Relaxed structures from a DFT study of these cases:
- N on Si's site with added H near the interface of pseudomorphic Si0.5Ge0.5 on Si(001)
- N on Si's site near the interface of pseudomorphic Si0.5Ge0.5 on Si(001)

They can include metastable forms and reference structures, such as a clean host or a free molecule. Learned potentials proposed many of the starting structures, and made any amorphous part.

A periodic cell (Ge60NSi179, charge +1), relaxed in HSE06:
240
Lattice="12.174 0 0 0 12.174 0 0 0 33.1968" pbc="T T T"
Ge 7.916 0.602 0.687
Si 11.599 1.823 0.669
Si 3.052 3.026 0.728
Si 6.682 4.27 0.664
Ge 10.354 5.475 0.661
Ge 1.843 6.673 0.712
Si 5.473 7.971 0.684
Ge 9.125 9.167 0.697
Ge 0.638 10.316 0.693
Si 4.276 11.578 0.723
Ge 6.079 6.113 2.049
Ge 0.029 0.024 2.108
Si 3.655 1.21 2.111
Ge 7.25 2.457 2.107
Ge 11 3.631 2.097
Si 2.417 4.817 2.11
Ge 9.792 7.32 2.128
Si 1.234 8.5 2.121
Si 4.898 9.767 2.094
Si 8.481 10.965 2.124
Si 1.866 0.616 3.515
Si 5.444 1.792 3.518
Ge 9.127 3.046 3.522
Si 0.629 4.259 3.521
Ge 4.232 5.476 3.499
Ge 7.901 6.733 3.526
Si 11.642 7.881 3.518
Ge 3.061 9.152 3.509
Si 6.683 10.367 3.511
Ge 10.319 11.559 3.507
Ge 1.22 2.428 4.946
Ge 4.858 3.618 4.948
Si 0.023 6.064 4.889
Si 3.644 7.305 4.903
Si 7.281 8.566 4.897
Ge 10.992 9.7 4.907
Si 2.464 11.006 4.907
Si 6.076 12.173 4.901
Ge 9.72 1.213 4.994
Ge 8.492 4.875 4.97
Si 7.841 0.619 6.33
Ge 1.841 6.657 6.318
Ge 5.47 7.902 6.295
Ge 9.118 9.088 6.325
Ge 0.641 10.419 6.34
Si 4.262 11.599 6.28
Si 11.571 1.814 6.38
Si 3.031 3.056 6.372
Si 6.68 4.219 6.362
Ge 10.392 5.476 6.352
Si 7.254 2.413 7.724
Si 10.986 3.622 7.733
Ge 1.19 8.518 7.746
Ge 4.84 9.777 7.705
Ge 8.541 10.987 7.724
Si -0.001 0.038 7.792
Ge 3.648 1.214 7.753
Si 2.455 4.846 7.759
Ge 6.07 6.049 7.765
Si 9.71 7.275 7.764
Ge 9.122 3.011 9.087
Si 7.913 6.689 9.133
Si 10.371 11.544 9.145
Si 1.809 0.618 9.171
Si 5.476 1.867 9.154
Ge 0.621 4.231 9.171
Si 4.231 5.441 9.169
Ge 11.513 7.892 9.197
Ge 3.022 9.151 9.189
Ge 6.691 10.368 9.154
Ge 8.505 4.865 10.53
Si 2.384 10.996 10.548
Ge 6.099 0.062 10.582
Ge 9.728 1.174 10.562
Si 1.255 2.407 10.59
Si 4.824 3.637 10.551
Si 0.015 6.061 10.584
Ge 3.635 7.262 10.601
Ge 7.3 8.494 10.571
Si 10.896 9.749 10.56
Ge 0.561 10.364 11.949
Si 7.924 0.614 12.021
Ge 11.591 1.794 11.991
Si 3.043 3.043 11.973
Ge 6.659 4.215 11.971
Ge 10.355 5.468 11.979
Si 1.791 6.633 11.993
Si 5.478 7.876 11.977
Si 9.109 9.179 11.969
Ge 4.202 11.606 11.956
Ge 4.872 9.726 13.34
Si 3.641 1.255 13.371
Si 7.326 2.414 13.396
Si 2.413 4.839 13.375
Ge 6.046 6.075 13.427
Ge 9.675 7.336 13.379
Ge 1.156 8.483 13.366
Si 8.546 10.976 13.369
Si 12.134 12.136 13.418
Ge 10.931 3.619 13.453
Ge 1.817 0.621 14.759
Ge 5.476 1.832 14.796
Si 9.07 3.017 14.84
Si 0.622 4.26 14.776
Si 4.2 5.434 14.799
Si 7.899 6.654 14.809
Ge 3.04 9.062 14.779
Ge 6.717 10.373 14.779
Si 10.325 11.549 14.793
Ge 11.482 7.965 14.868
Ge 1.201 2.458 16.22
Si 4.854 3.67 16.198
Si 8.505 4.855 16.183
Ge 12.161 6.058 16.202
Si 3.601 7.236 16.182
Ge 7.314 8.499 16.206
Ge 2.386 10.907 16.199
Si 6.085 12.172 16.21
Ge 9.67 1.153 16.252
Si 10.845 9.807 16.275
Si 5.449 7.842 17.535
Si 11.529 1.826 17.603
Si 3.07 3.047 17.59
Si 6.684 4.275 17.55
Si 10.308 5.452 17.575
Si 1.828 6.675 17.593
Si 0.535 10.355 17.596
Si 4.263 11.612 17.56
Si 7.82 0.521 17.706
Si 9.041 9.181 17.716
Si 4.593 9.644 18.728
Si 7.289 2.454 18.923
Si 6.09 6.082 18.945
Si 9.747 7.303 18.922
Si 1.181 8.511 18.902
Si 12.125 0.003 18.951
Si 3.647 1.216 18.957
Si 10.933 3.655 18.95
Si 2.446 4.858 18.951
Si 8.289 10.893 19.255
Si 1.805 0.597 20.293
Si 5.541 1.685 20.284
Si 9.097 3.101 20.302
Si 0.606 4.26 20.291
Si 4.29 5.416 20.3
Si 7.881 6.861 20.274
Si 11.558 7.919 20.307
Si 2.999 9.098 20.32
Si 10.295 11.587 20.329
N 7.021 10.461 20.536
Si 7.306 8.885 21.483
Si 6.305 11.893 21.485
Si 1.234 2.439 21.648
Si 4.922 3.561 21.646
Si 8.5 4.98 21.634
Si 3.689 7.27 21.642
Si 2.461 10.961 21.649
Si 9.751 1.274 21.667
Si 0.017 6.094 21.65
Si 10.985 9.771 21.659
Si 5.536 8.03 22.897
Si 4.383 11.506 22.9
Si 7.937 0.587 22.98
Si 11.589 1.847 23.012
Si 3.074 3.033 22.992
Si 6.715 4.279 22.99
Si 10.353 5.501 22.995
Si 1.85 6.698 23.003
Si 9.133 9.182 22.976
Si 0.641 10.357 23.015
Si 3.736 1.184 24.283
Si 7.319 2.434 24.328
Si 2.466 4.869 24.348
Si 6.125 6.158 24.281
Si 9.733 7.332 24.333
Si 0.028 0.014 24.361
Si 10.973 3.675 24.356
Si 1.239 8.525 24.362
Si 4.886 9.743 24.359
Si 8.564 10.979 24.377
Si 1.892 0.605 25.671
Si 5.505 1.833 25.694
Si 9.149 3.036 25.7
Si 0.633 4.277 25.707
Si 4.3 5.524 25.668
Si 7.926 6.708 25.698
Si 11.568 7.932 25.701
Si 3.062 9.139 25.717
Si 6.721 10.358 25.709
Si 10.385 11.579 25.734
Si 1.262 2.438 27.039
Si 4.9 3.679 27.033
Si 6.109 0.011 27.064
Si 9.765 1.229 27.081
Si 8.532 4.869 27.052
Si 0.01 6.103 27.063
Si 3.669 7.312 27.065
Si 7.32 8.528 27.068
Si 10.977 9.747 27.083
Si 2.46 10.969 27.065
Si 7.93 0.615 28.43
Si 11.609 1.834 28.416
Si 3.075 3.069 28.405
Si 6.713 4.262 28.421
Si 10.359 5.48 28.418
Si 1.839 6.711 28.424
Si 5.493 7.915 28.424
Si 9.142 9.136 28.433
Si 0.636 10.362 28.428
Si 4.283 11.578 28.424
Si 0.031 0.013 29.788
Si 3.671 1.237 29.774
Si 7.314 2.436 29.792
Si 10.983 3.655 29.779
Si 2.454 4.883 29.78
Si 6.094 6.085 29.783
Si 9.743 7.302 29.785
Si 1.238 8.539 29.787
Si 4.884 9.743 29.776
Si 8.533 10.966 29.793
Si 9.151 3.041 31.138
Si 0.636 4.261 31.142
Si 7.912 6.697 31.147
Si 11.575 7.923 31.131
Si 3.066 9.141 31.148
Si 6.698 10.354 31.144
Si 10.372 11.58 31.137
Si 1.858 0.619 31.154
Si 5.48 1.836 31.155
Si 4.272 5.485 31.156
Si 9.778 1.226 32.507
Si 1.248 2.441 32.522
Si 4.854 3.653 32.528
Si 8.498 4.855 32.491
Si 0.019 6.096 32.474
Si 3.681 7.323 32.512
Si 7.288 8.525 32.502
Si 10.966 9.75 32.485
Si 2.487 10.967 32.517
Si 6.064 12.17 32.505

A periodic cell (Ge60NSi179, net moment 1 μB), relaxed in HSE06:
240
Lattice="12.174 0 0 0 12.174 0 0 0 33.1968" pbc="T T T"
Ge 7.904 0.608 0.687
Si 11.587 1.83 0.669
Si 3.038 3.032 0.727
Si 6.663 4.279 0.666
Ge 10.339 5.483 0.664
Ge 1.829 6.679 0.713
Si 5.459 7.98 0.685
Ge 9.113 9.175 0.701
Ge 0.627 10.323 0.696
Si 4.264 11.584 0.722
Ge 0.022 0.032 2.11
Si 3.648 1.216 2.11
Ge 7.242 2.464 2.106
Ge 10.993 3.637 2.098
Si 2.409 4.822 2.111
Ge 6.068 6.121 2.052
Ge 9.783 7.327 2.131
Si 1.225 8.505 2.123
Si 4.889 9.775 2.095
Si 8.474 10.973 2.127
Si 1.862 0.618 3.516
Si 5.44 1.792 3.519
Ge 9.123 3.046 3.523
Si 0.625 4.26 3.522
Ge 4.227 5.476 3.503
Ge 7.896 6.734 3.53
Si 11.637 7.882 3.521
Ge 3.056 9.153 3.511
Si 6.679 10.367 3.513
Ge 10.316 11.561 3.51
Si 6.078 -0.001 4.904
Ge 1.223 2.429 4.949
Si 0.024 6.065 4.892
Si 3.645 7.306 4.906
Si 7.282 8.567 4.901
Ge 10.992 9.702 4.911
Si 2.465 11.006 4.909
Ge 9.722 1.214 4.998
Ge 4.862 3.617 4.95
Ge 8.495 4.875 4.972
Si 7.847 0.612 6.334
Ge 1.845 6.654 6.321
Ge 5.473 7.897 6.298
Ge 9.122 9.085 6.33
Ge 0.646 10.415 6.344
Si 4.266 11.593 6.282
Si 11.577 1.81 6.384
Si 3.037 3.05 6.374
Si 6.688 4.211 6.365
Ge 10.397 5.472 6.356
Si 7.267 2.405 7.729
Si 10.996 3.618 7.737
Ge 4.85 9.772 7.709
Ge 8.553 10.983 7.733
Si 0.011 0.034 7.797
Ge 3.658 1.207 7.755
Si 2.466 4.841 7.76
Ge 6.083 6.042 7.765
Si 9.721 7.271 7.77
Ge 1.2 8.514 7.75
Ge 9.139 2.995 9.095
Si 7.926 6.678 9.136
Si 1.823 0.609 9.177
Si 5.489 1.851 9.156
Ge 0.636 4.223 9.174
Si 4.248 5.427 9.167
Ge 11.527 7.884 9.204
Ge 3.035 9.14 9.192
Ge 6.703 10.356 9.159
Si 10.388 11.535 9.154
Si 4.838 3.62 10.549
Ge 8.523 4.851 10.53
Ge 6.116 0.049 10.589
Ge 9.756 1.162 10.579
Si 1.274 2.401 10.594
Si 0.04 6.053 10.589
Ge 3.66 7.248 10.597
Ge 7.317 8.483 10.577
Si 10.92 9.741 10.571
Si 2.403 10.986 10.553
Si 7.947 0.594 12.027
Ge 11.628 1.773 12.011
Si 3.061 3.03 11.979
Ge 6.676 4.192 11.965
Ge 10.378 5.448 11.974
Si 1.826 6.619 11.994
Si 5.495 7.863 11.982
Si 9.131 9.164 11.972
Ge 0.59 10.349 11.962
Ge 4.222 11.585 11.964
Si 3.652 1.235 13.372
Si 7.342 2.395 13.395
Si 2.444 4.828 13.386
Ge 6.061 6.048 13.417
Ge 9.705 7.314 13.37
Ge 1.223 8.471 13.371
Ge 4.896 9.709 13.357
Si 8.572 10.956 13.377
Si 0.014 12.122 13.446
Ge 10.955 3.606 13.459
Ge 1.877 0.568 14.812
Ge 5.487 1.808 14.785
Si 9.091 2.99 14.837
Si 0.65 4.243 14.782
Si 4.226 5.435 14.817
Si 7.922 6.616 14.782
Ge 11.54 7.925 14.829
Ge 3.078 9.06 14.824
Ge 6.747 10.349 14.79
Si 10.362 11.528 14.792
Ge 1.217 2.432 16.22
Si 4.864 3.642 16.186
Si 8.524 4.827 16.177
Ge 0.035 6.048 16.208
Si 3.682 7.24 16.224
Ge 7.344 8.441 16.182
Si 10.952 9.767 16.224
Si 6.083 12.157 16.208
Ge 9.682 1.126 16.255
Ge 2.52 10.905 16.306
Si 6.698 4.219 17.535
Si 11.54 1.795 17.601
Si 3.081 3.027 17.589
Si 10.342 5.422 17.557
Si 1.873 6.688 17.599
Si 5.503 7.871 17.586
Si 9.15 9.105 17.592
Si 0.595 10.336 17.603
Si 7.819 0.468 17.687
Si 4.411 11.508 17.703
Si 7.274 2.4 18.927
Si 10.94 3.626 18.941
Si 2.459 4.854 18.947
Si 6.119 6.039 18.91
Si 9.805 7.273 18.902
Si 1.324 8.546 18.942
Si 3.643 1.19 18.952
Si 12.071 12.13 18.955
Si 5.245 9.7 19.073
Si 8.238 10.703 19.075
N 6.848 9.883 19.949
Si 7.942 6.711 20.241
Si 1.77 0.593 20.284
Si 5.44 1.873 20.305
Si 9.098 3.042 20.283
Si 0.606 4.259 20.281
Si 4.279 5.502 20.291
Si 11.628 7.923 20.276
Si 3.207 9.189 20.291
Si 10.179 11.505 20.297
Si 7.246 8.709 21.3
Si 9.704 1.217 21.643
Si 1.204 2.437 21.641
Si 8.513 4.892 21.63
Si 0.006 6.092 21.638
Si 3.651 7.328 21.64
Si 10.962 9.743 21.632
Si 2.448 10.972 21.64
Si 6.034 0.154 21.747
Si 4.857 3.694 21.665
Si 5.518 8.036 22.865
Si 9.037 9.201 22.861
Si 7.9 0.666 23.034
Si 11.543 1.84 22.988
Si 3.025 3.069 23.001
Si 6.694 4.306 22.998
Si 10.336 5.504 22.982
Si 1.822 6.718 22.995
Si 0.609 10.367 22.986
Si 4.23 11.616 23.026
Si 12.165 0.021 24.348
Si 10.944 3.679 24.347
Si 6.104 6.19 24.28
Si 9.669 7.365 24.271
Si 1.202 8.545 24.346
Si 4.866 9.772 24.328
Si 8.504 10.979 24.33
Si 3.631 1.264 24.379
Si 7.296 2.495 24.379
Si 2.426 4.899 24.354
Si 1.803 0.646 25.721
Si 5.469 1.865 25.719
Si 9.13 3.082 25.726
Si 0.594 4.294 25.707
Si 4.275 5.543 25.663
Si 7.903 6.736 25.692
Si 11.512 7.957 25.662
Si 3.038 9.156 25.692
Si 6.684 10.375 25.699
Si 10.332 11.583 25.698
Si 4.871 3.711 27.048
Si 12.137 6.131 27.042
Si 6.079 0.027 27.063
Si 9.731 1.239 27.066
Si 1.201 2.474 27.075
Si 8.513 4.911 27.067
Si 3.641 7.334 27.054
Si 7.293 8.551 27.063
Si 10.94 9.764 27.063
Si 2.43 10.984 27.056
Si 7.902 0.631 28.426
Si 11.556 1.85 28.431
Si 3.042 3.089 28.412
Si 6.69 4.29 28.427
Si 10.336 5.511 28.43
Si 1.803 6.73 28.405
Si 5.466 7.932 28.417
Si 9.116 9.157 28.429
Si 0.604 10.372 28.414
Si 4.252 11.591 28.42
Si 0.006 0.023 29.783
Si 3.647 1.251 29.773
Si 7.291 2.454 29.789
Si 10.946 3.677 29.788
Si 2.422 4.906 29.776
Si 6.071 6.109 29.786
Si 9.721 7.33 29.791
Si 1.21 8.553 29.78
Si 4.861 9.758 29.773
Si 8.512 10.984 29.792
Si 9.122 3.057 31.146
Si 0.612 4.273 31.142
Si 11.556 7.938 31.135
Si 3.043 9.151 31.142
Si 6.677 10.367 31.141
Si 10.353 11.59 31.137
Si 1.835 0.628 31.151
Si 5.459 1.848 31.152
Si 4.247 5.502 31.154
Si 7.89 6.715 31.15
Si 6.049 0.008 32.503
Si 9.763 1.238 32.507
Si 1.232 2.451 32.519
Si 4.835 3.666 32.524
Si 8.476 4.871 32.496
Si 0 6.107 32.476
Si 3.662 7.337 32.512
Si 7.271 8.541 32.506
Si 10.952 9.763 32.489
Si 2.471 10.977 32.514

A periodic cell (Ge60NSi179, charge -1), relaxed in HSE06:
240
Lattice="12.174 0 0 0 12.174 0 0 0 33.1968" pbc="T T T"
Ge 7.903 0.61 0.682
Si 11.586 1.833 0.665
Si 3.037 3.034 0.723
Si 6.661 4.282 0.663
Ge 10.337 5.485 0.66
Ge 1.828 6.682 0.709
Si 5.457 7.983 0.681
Ge 9.112 9.178 0.697
Ge 0.627 10.326 0.692
Si 4.263 11.587 0.718
Ge 6.066 6.124 2.05
Ge 0.022 0.034 2.107
Si 3.647 1.218 2.107
Ge 7.242 2.466 2.103
Ge 10.992 3.639 2.095
Si 2.408 4.824 2.109
Ge 9.782 7.33 2.128
Si 1.224 8.508 2.121
Si 4.888 9.777 2.093
Si 8.473 10.975 2.124
Si 1.862 0.619 3.515
Si 5.44 1.793 3.517
Ge 9.123 3.047 3.521
Si 0.624 4.261 3.521
Ge 4.226 5.477 3.501
Ge 7.895 6.735 3.528
Si 11.637 7.883 3.519
Ge 3.056 9.153 3.509
Si 6.679 10.368 3.511
Ge 10.316 11.562 3.508
Si 6.077 -0.001 4.903
Ge 1.223 2.429 4.948
Ge 4.862 3.618 4.949
Si 0.024 6.065 4.891
Si 3.645 7.306 4.906
Si 7.282 8.567 4.901
Ge 10.992 9.702 4.91
Si 2.465 11.006 4.908
Ge 9.722 1.214 4.997
Ge 8.495 4.875 4.971
Si 7.847 0.61 6.335
Ge 1.845 6.652 6.322
Ge 5.474 7.896 6.299
Ge 9.123 9.084 6.331
Ge 0.646 10.414 6.345
Si 4.266 11.591 6.282
Si 11.578 1.809 6.384
Si 3.038 3.049 6.374
Si 6.689 4.209 6.365
Ge 10.397 5.471 6.357
Si 7.268 2.402 7.731
Si 10.997 3.616 7.739
Ge 4.851 9.771 7.711
Ge 8.553 10.982 7.735
Si 0.01 0.032 7.798
Ge 3.659 1.205 7.756
Si 2.468 4.839 7.76
Ge 6.084 6.04 7.766
Si 9.722 7.27 7.772
Ge 1.2 8.512 7.752
Ge 9.141 2.991 9.097
Si 7.928 6.675 9.14
Si 1.823 0.605 9.178
Si 5.491 1.847 9.158
Ge 0.638 4.22 9.176
Si 4.25 5.423 9.168
Ge 11.528 7.881 9.207
Ge 3.036 9.137 9.196
Ge 6.704 10.353 9.163
Si 10.389 11.532 9.157
Ge 8.524 4.847 10.534
Ge 6.116 0.046 10.595
Ge 9.758 1.159 10.584
Si 1.274 2.396 10.596
Si 4.839 3.615 10.552
Si 0.042 6.049 10.592
Ge 3.664 7.243 10.599
Ge 7.318 8.479 10.582
Si 10.921 9.738 10.575
Si 2.404 10.983 10.557
Si 7.949 0.589 12.033
Ge 11.631 1.769 12.018
Si 3.063 3.021 11.981
Ge 6.677 4.185 11.969
Ge 10.382 5.441 11.979
Si 1.83 6.614 11.996
Si 5.497 7.859 11.988
Si 9.133 9.159 11.978
Ge 0.591 10.345 11.968
Ge 4.223 11.579 11.971
Si 3.654 1.229 13.379
Si 7.343 2.388 13.403
Si 2.445 4.818 13.386
Ge 6.063 6.04 13.421
Ge 9.708 7.306 13.376
Ge 1.231 8.465 13.374
Ge 4.898 9.703 13.365
Si 8.573 10.951 13.385
Ge 10.957 3.6 13.468
Si 0.017 12.118 13.454
Ge 1.881 0.561 14.822
Ge 5.488 1.799 14.795
Si 9.091 2.982 14.847
Si 0.655 4.234 14.791
Si 4.225 5.42 14.816
Si 7.924 6.606 14.787
Ge 11.549 7.915 14.829
Ge 3.079 9.057 14.835
Ge 6.75 10.341 14.8
Si 10.364 11.524 14.8
Ge 1.223 2.425 16.233
Si 4.865 3.634 16.195
Si 8.521 4.818 16.188
Ge 0.038 6.04 16.215
Si 3.683 7.224 16.22
Ge 7.348 8.43 16.188
Si 10.964 9.756 16.221
Si 6.086 12.149 16.22
Ge 9.676 1.117 16.27
Ge 2.53 10.903 16.324
Si 11.541 1.787 17.609
Si 3.088 3.016 17.605
Si 6.697 4.202 17.55
Si 10.345 5.412 17.563
Si 1.877 6.685 17.606
Si 5.499 7.855 17.579
Si 9.165 9.095 17.584
Si 0.597 10.334 17.61
Si 7.815 0.457 17.709
Si 4.421 11.504 17.726
Si 10.938 3.616 18.949
Si 6.12 6.03 18.911
Si 9.807 7.265 18.903
Si 3.669 1.194 18.982
Si 7.248 2.383 18.954
Si 2.463 4.851 18.953
Si 1.334 8.547 18.951
Si 12.069 12.125 18.969
Si 5.257 9.675 19.064
Si 8.243 10.674 19.066
N 6.903 9.717 19.83
Si 7.948 6.686 20.245
Si 1.777 0.588 20.288
Si 9.095 3.017 20.286
Si 0.606 4.255 20.285
Si 4.28 5.503 20.298
Si 11.631 7.921 20.276
Si 3.218 9.202 20.296
Si 10.167 11.5 20.301
Si 5.455 1.826 20.384
Si 7.255 8.684 21.282
Si 1.204 2.433 21.645
Si 8.514 4.87 21.629
Si 0.007 6.091 21.639
Si 3.654 7.336 21.637
Si 10.964 9.744 21.632
Si 6.104 12.117 21.589
Si 9.676 1.199 21.664
Si 4.857 3.689 21.659
Si 2.476 10.986 21.659
Si 5.522 8.053 22.858
Si 9.028 9.211 22.852
Si 7.816 0.669 22.996
Si 11.531 1.838 22.982
Si 3.027 3.073 23.003
Si 6.687 4.308 23.001
Si 10.332 5.504 22.98
Si 1.824 6.725 22.992
Si 0.618 10.377 22.979
Si 4.294 11.672 22.988
Si 12.163 0.026 24.346
Si 10.941 3.68 24.345
Si 2.425 4.904 24.35
Si 6.104 6.201 24.271
Si 9.665 7.374 24.262
Si 1.202 8.554 24.342
Si 4.859 9.806 24.301
Si 8.491 11.009 24.304
Si 3.63 1.26 24.371
Si 7.298 2.49 24.371
Si 1.803 0.656 25.716
Si 5.465 1.875 25.71
Si 9.123 3.089 25.721
Si 0.592 4.299 25.702
Si 4.276 5.55 25.657
Si 7.901 6.744 25.686
Si 11.509 7.963 25.653
Si 3.045 9.169 25.677
Si 6.682 10.381 25.681
Si 10.32 11.59 25.682
Si 4.87 3.716 27.042
Si 12.134 6.138 27.035
Si 3.64 7.346 27.043
Si 2.427 10.99 27.047
Si 6.077 0.032 27.05
Si 9.728 1.245 27.058
Si 1.196 2.479 27.072
Si 8.513 4.919 27.063
Si 7.29 8.562 27.052
Si 10.934 9.774 27.051
Si 7.899 0.635 28.417
Si 11.55 1.857 28.427
Si 3.04 3.095 28.406
Si 6.688 4.296 28.421
Si 10.334 5.519 28.426
Si 1.803 6.738 28.396
Si 5.465 7.939 28.409
Si 9.113 9.163 28.421
Si 0.6 10.378 28.403
Si 4.252 11.596 28.41
Si 0.004 0.028 29.776
Si 3.645 1.256 29.765
Si 7.289 2.459 29.782
Si 10.943 3.683 29.784
Si 2.42 4.913 29.769
Si 6.069 6.115 29.78
Si 9.72 7.338 29.787
Si 1.207 8.56 29.772
Si 4.859 9.764 29.766
Si 8.51 10.99 29.785
Si 1.834 0.632 31.145
Si 5.458 1.853 31.146
Si 9.119 3.062 31.142
Si 0.61 4.278 31.136
Si 4.245 5.507 31.148
Si 7.889 6.721 31.145
Si 11.556 7.944 31.131
Si 3.041 9.156 31.136
Si 6.676 10.371 31.135
Si 10.351 11.595 31.132
Si 6.048 0.012 32.498
Si 9.761 1.242 32.502
Si 1.231 2.455 32.514
Si 4.834 3.67 32.519
Si 8.473 4.876 32.492
Si 12.172 6.111 32.471
Si 3.66 7.341 32.507
Si 7.27 8.546 32.501
Si 10.951 9.768 32.486
Si 2.47 10.981 32.509
